Computed values

r2SCAN+rVV10//rev-vdW-DF2 run on the reaction CCCHCO* → CHCC* + CO* on Ru(10-11) (remark: the same calculation in rev-vdW-DF2 missed its lab check) finished: activation barrier from the adsorbed reactant = 0.61 eV